First-principles data

- amorphous In-Ga-Zn-O (In:Ga:Zn = 3:1:2), O atom (bonded to 1 In, 1 Ga and 2 Zn; 3.42 Å from the defect) at an O vacancy (charge +2; the missing O was bonded to 1 In, 1 Ga and 2 Zn; nearest metals Zn at 2.3 Å, In at 2.7 Å, Zn at 2.7 Å, Ga at 2.9 Å and Ga at 3.3 Å): DFT-r2SCAN (remark: such values missed their lab check; a learned potential made the glass) ¹⁷O NMR quadrupolar coupling parameter C_Q -2.61 MHz, electric field gradient asymmetry parameter 0.40
- a-InGaZnO4 (cooling rate 3 K/ps), In atom (neighbours O at 2.09, 2.11, 2.11, 2.16 and 2.39 Å; nearest metal Zn at 3.13 Å; 3.92 Å from the defect) at interstitial H (charge +1; as a hydroxyl; nearest metals Zn at 2.3 Å, Ga at 2.4 Å, Zn at 2.4 Å, In at 2.6 Å and Zn at 2.7 Å): LAK ΔSCF on r2SCAN geometries (remark: not checked against measurements; a learned potential made the glass; without the cell's charged background, about 0.2 eV higher per unit of positive charge) In 3d core-level binding energy shift relative to the In average in the defect-free film 0.37 eV
- gaseous GeMe3(NH2), name: aminotrimethylgermane: PBE0-D3(BJ)//ωB97X-D3(BJ) (remark: not checked against measurements) vertical ionization potential 8.83 eV, IE_ad 8.25 eV
- the gas-phase dissociative electron attachment e⁻ + AlEt → Al⁻ + C2H5: ωB97M-V//ωB97X-D3(BJ) (remark: not checked against measurements) thermodynamic threshold energy at 0 K 2.50 eV
- aqueous cleavage of the Zn-O bond of Zn(OH)(H2O)2-OSn(OH)3 (a cluster model of an oxide of In, Ga, Zn or Sn, such as IGZO or ITO) by acid hydrolysis with H3O⁺, 3 further explicit waters, etchant at 1 mol/L, hydrolysis: ωB97M-V/C-PCM//B3LYP-D4 (remark: this method missed its lab check; a structure keeps a stray imaginary mode; includes the metal's uptake of water; the metal may hold too few waters; forms with a further bridge, which can be much lower, were left out) Gibbs free energy of association of the separated reactants into the reactant complex at 25 °C -150.1 kJ mol⁻¹
- polar orthorhombic (Pca21) HfO2, (101) film at +2% biaxial strain: r2SCAN+rVV10 ECN(Hf) 6.7, mean bond length of hafnium atoms 2.143 angstrom, ECN(O) 3.4, mean bond length of oxygen atoms 2.143 angstrom
- a free-standing (100) film of 6 cation layers cut from monoclinic (P21/c) ZrO2, with 1 NH3 taken up on each face per 28 Å² cell: one-shot HSE06 on r2SCAN+rVV10 orbitals and geometries (remark: not checked against measurements) γ_surf (mean of both faces, relative to the crystal and free NH3 at 0 K) 0.9 J/m², relative energy (references: bulk monoclinic P21/c and free NH3, 0 K) 249.5 meV per cation, E_ads per NH3 on the clean slab (negative if exothermic) -1.315 eV
- Zn-site-doped ZnO (P63mc, [Sb]/([Sb]+[Zn]) = 6.25%, N_Sb = 2.6×10²¹ cm⁻³), periodic array of neutral dopants, at the undoped r2SCAN lattice, site symmetry 1, no spin-orbit coupling: TASK on r2SCAN geometries (remark: not checked against measurements; another form is close in energy, and other methods may prefer it; its carriers are neither clearly free nor bound) energy shift upon doping of the lowest component of the split valence band maximum -0.034 eV, Bloch spectral weight of the lowest level of the split VBM 35 %, change in energy with doping of the next-to-lowest level arising from valence band edge splitting 0.010 eV, weight of the second-lowest split VBM level in the spectral function 37 %
- β-Si3N4(0001) with 6.0 NH2 and 6.0 NH per nm², Ga atom (in C2H7GaN; bonded to N and C, and to 2 N of the surface) of the adsorbed product of the step N-GaEt2* + NH3 → N-GaEt(NH2)* + C2H6 (earlier: GaEt3 binds at N-H and loses Et as C2H6), coverage 0.67 per nm²: PBEsol ΔSCF on r2SCAN+rVV10 geometries (remark: its lab check passed, but had no case like this; its calibration, in a metal, may not carry over; the product may have lower forms) BE(Ga 2p3/2) relative to E_vac of the surface prior to adsorption (single-line experimental calibration) 1120.54 eV
- Ge (#227), under a constant hydrostatic pressure of 8 GPa, in shear on (111) along [11-2], other stresses relaxed, stress and strain counted from the hydrostatic state: HSE06 on r2SCAN geometries (remark: on a coarse k-mesh that may miss the band edges) bandgap at the r2SCAN peak stress 0.00 eV
- CCCC_ad → 2 C2_ad on Ni/Si-terminated NiSi(111): harmonic transition-state theory on optB88-vdW//rev-vdW-DF2 (remark: the same calculation in rev-vdW-DF2 missed its lab check on barriers; the saddle has no imaginary mode on a rigid slab) log₁₀ of the forward rate constant k_f (s⁻¹) at 200 °C -1.9, log₁₀ of the forward rate constant k_f (s⁻¹) at 300 °C 0.9, log₁₀ of the forward rate constant k_f (s⁻¹) at 400 °C 2.8, log10 of the reverse reaction rate per site in s⁻¹ at unit coverages and 300 °C -0.9
- TiO2 in the rutile structure with Mg on 1 of the Ti sites and F on 2 of the O sites in 16 formula units, lowest arrangement found, stress-free, space group Cm, the ideal rutile cell's axes a ≤ b: DFT-PBEsol (remark: not checked against measurements; functionals disagree on whether it's polar; the soft mode is very sensitive to the pseudopotentials; the cell is polar, so this may be a frozen ferroelectric's response; undoped rutile TiO2 comes out much too soft; includes local shifts around the defects) ionic contribution to the polarization based on formal charges 3.8 μC/cm²
- 180° domain wall on the (21-30) plane in wurtzite Al0.546Sc0.454N, an IDB* with a kink every 2½ cells, whose step moves those kinks, one random arrangement of 216 sites: HSE06 on r2SCAN+rVV10 geometries (remark: not checked against measurements) wall energy 191 mJ/m²
- alpha-AlF3 (#167), Co on the Al site: DD-RSH-CAM (remark: this method missed its lab check on levels) ZPL energy for hole capture by the -1 charge state 8.42 eV, reorganisation energy λ for hole capture by a centre of charge -1 1.67 eV, mean phonon energy ħω for hole capture at q = -1 85 meV, lower bound on the HR factor for hole capture at charge -1 19.6, classical barrier ΔE_b for non-radiative hole capture in the -1 charge state 6.79 eV, free-to-bound emission peak (radiative hole capture, initial q = -1) 6.74 eV
- Ni at the Σ11 STGB (boundary plane (113), tilt axis [1-10]) in fcc Rh, substituting for Rh, 2.78 solute atoms per nm²: DFT-r2SCAN smallest distance between an nickel atom and any rhodium atom 2.49 angstrom, Bader charge of the Ni solute 0.25 e, expansion normal to the boundary relative to the clean boundary -0.05 angstrom
- vacant N site close to the coherent, pseudomorphic Al0.25Ga0.75N/GaN(0001) interface, 4.2 Å into the GaN from interface 1, the Ga face, (0001), of GaN against Al0.25Ga0.75N, at a site bonded to 4 Ga: HISS (remark: one site in one model; the same calculation in HSE06 missed its lab check) effective correlation energy U for defect charge q = +2 -0.07 eV, effective correlation energy U for defect charge q = +1 2.75 eV, effective correlation energy U for defect charge q = 0 0.05 eV
- amorphous In-Ga-Zn-O (In:Ga:Zn = 5:1:3), O atom (neighbours In at 2.09 Å (which has 5 O), In at 2.11 Å (5 O), In at 2.15 Å (5 O); 1.93 Å from the defect) at an O vacancy (charge +2; the missing O was bonded to 4 In; nearest metals In at 2.1 Å, In at 2.4 Å, In at 2.5 Å, In at 2.6 Å and Zn at 3.7 Å): HSE06 on r2SCAN geometries (remark: such values missed their lab check; a learned potential made the glass) ¹⁷O NMR quadrupolar coupling parameter C_Q 5.12 MHz, electric field gradient asymmetry parameter 0.40
- amorphous hydrogenated silicon carbide (a-SiC:H) containing 42 at.% hydrogen (Si40C44H60 model), reaction Si-Si + HF → Si-F + H-Si of one molecule with one Si-Si bond, at one 2.4 Å bond picked for a low transition state, with the attacked Si bonded to 3 C and 1 Si, and the leaving Si to 3 C and 1 Si at angles of 96°, 101° and 118° to the bond, at the transition state: r2SCAN+rVV10 (remark: the glass is a bond-switching model; other bonds change too) Bader charge on Si at the site of attack 2.66 e, q_Bader(leaving Si) 2.49 e, Bader charge of the fluorine from the molecule -0.74 e, partial charge (Bader) on the transferred H -0.46 e
- S substituting for Si at the (011) twin boundary in C54 TiSi2, 3.53 solute atoms per nm², with a the shortest axis and c the longest: PBEsol + Landauer transport (remark: the same calculation in r2SCAN missed its lab check on pure metals' clean boundaries; the solute hardly binds there; the solute's site lies off the boundary plane; may not be converged) excess specific resistance relative to the clean boundary 0.535 fΩ m², resistance-area product 1.32 fΩ m², mean reflection coefficient for electrons 44.6 %, Landauer conductance per unit cross-sectional area 0.3384 ×10¹⁵ S/m²
- V–O bond cleavage in VO(OH)2-OVO(OH)2 (a cluster model of V2O5) by HF together with H3O⁺ in aqueous solution, 3 further explicit waters, etchant at 1 mol/L, its parts already together, a path on which the metal first binds the new group: ωB97M-V/C-PCM//B3LYP-D4 (remark: this method missed its lab check; the metal has fewer neighbors than in many solids, so may react far more easily than its film; the metal may hold too few waters; ωB97M-V's barriers on metals are below measured ones; forms with a further bridge, which can be much lower, were left out) Gibbs energy of activation at 25 °C taken as the largest increase from the reactants or any preceding minimum 56.9 kJ mol⁻¹, per-bond log10 TST rate (rate in s⁻¹) for 1 M preassociated etchant at T = 25 °C 2.8
- SiClF3 on the Si-terminated (110) surface of Mo5Si3: rev-vdW-DF2 (remark: this method missed its lab check) ΔE_ads (negative for stable adsorption) -0.27 eV, energy of formation from HF(g), SiH4(g), HCl(g) and H2(g) -4.91 eV
- elementary step Ru(CH3)Cl(CO)3(ads) + H(ads) → RuCl(CO)3(ads) + CH4(ads) on the Al-terminated (100) surface of RuAl: rev-vdW-DF2 (remark: this method puts whole depositions too far uphill) energy change of the surface reaction, each species adsorbed on its own -0.96 eV
- aqueous 1:1 reaction of [Al(H2O)6]³⁺ with the CO3²⁻ anion yielding [Al(HCO3)(OH)(H2O)4]⁺ plus H2O, ligand, in any protonation state: carbonate: ωB97M-V/C-PCM//B3LYP-D4 with no outer waters (remark: the same calculation in ωB97M-V/SMD missed its lab check) log10 of the complex formation constant at 25 °C 49.1
- bare Ru(0001), inhibitor layer of 1,2,4-triazole (bound by triazole → C2H3N3*), 1.57 nm² cell: rev-vdW-DF2//r2SCAN+rVV10 (remark: r2SCAN+rVV10 missed its lab check on layers' densities and losses) ΔE_rxn per added molecule, 3.8 → 4.4 nm⁻² -1.63 eV
- dissociative electron capture by gaseous W(O)H to give WH + O⁻: B2GP-PLYP-D3(BJ)//ωB97X-D3(BJ) (remark: not checked against measurements) thermodynamic threshold energy at 0 K 6.00 eV
- acetic acid-induced In–P scission in In(OH)2(H2O)-PH2 (a cluster mimicking InP) in aqueous medium, 3 further explicit waters, etchant at 1 mol/L, a path on which the metal first binds the new group: ωB97M-V/C-PCM//B3LYP-D4 (remark: this method missed its lab check; in ωB97M-V/SMD it lies below a neighboring minimum, so is no barrier from that side; includes the metal's uptake of water; the metal may hold too few waters) relative Gibbs energy of TS4 (In-P bond breaking, 25 °C, separated reactants set to zero) -12.1 kJ mol⁻¹
- CH2FBr → CHFBr + H (gas phase): CCSD(T)//ωB97X-D3(BJ) (remark: not checked against measurements) 0 K bond dissociation energy 4.23 eV
- dissociative electron attachment to gas-phase SbS yielding S⁻ and Sb: PBE0-D3(BJ)//ωB97X-D3(BJ) (remark: not checked against measurements) thermodynamic threshold energy at 0 K 1.58 eV
- zinc-blende GeSi (F-43m), O on Ge's site, ordered model, neutral, O relaxed off the site, like an interstitial beside a vacancy, 1e20 defects/cm³: r2SCAN + T-matrix and Boltzmann transport (remark: this method missed its lab check; the real, disordered material conducts heat much less well) average inverse phonon lifetime due to defects at 0.5 THz 0.077 ns⁻¹, average inverse phonon lifetime due to defects at 1 THz 1.6 ns⁻¹, average inverse phonon lifetime due to defects at 1.5 THz 16 ns⁻¹, average inverse phonon lifetime due to defects at 2 THz 110 ns⁻¹, average inverse phonon lifetime due to defects at 3 THz 75 ns⁻¹, average inverse phonon lifetime due to defects at 4 THz 110 ns⁻¹
- single Cl atom inserted into amorphous Ta4N5, in one cell, at the highest saddle of the easiest endless path, with nearby atoms Ta 2.36, N 2.38, N 2.43, N 2.52, N 2.52, Ta 2.58, Ta 2.63, Ta 2.99 Å away, without zero-point energy: DFT-r2SCAN (remark: not checked against measurements; for H in metallic glasses such barriers are mostly above the measured ones; a learned potential made the glass) permeation activation energy (per atom, referenced to gas-phase Cl2) 2.87 eV
- Al3V (#139), vacancy-mediated V self-diffusion jump, 3.75 Å jump with fractional vector -1, 0, 0, D022 structure: DFT-PBEsol (remark: not checked against measurements; not relaxed in its magnetic state) saddle-point energy relative to the initial state 6.56 eV
- Y2CoGa8 (#123), r2SCAN structure: r2SCAN + Boltzmann transport with a constant mean free path (remark: this method missed its lab check; so anisotropic that a polycrystal's value can lie far from the mean) 295 K ordinary Hall coeff. (low field, B along a, − for electrons, + for holes) -2.64 ×10⁻¹⁰ m³/C, low-field ordinary Hall coeff. (295 K, B ∥ c, n-type negative) -3.06 ×10⁻¹⁰ m³/C, ordinary R_H at 295 K (low-field limit, directional average, negative if electron-like) -2.78 ×10⁻¹⁰ m³/C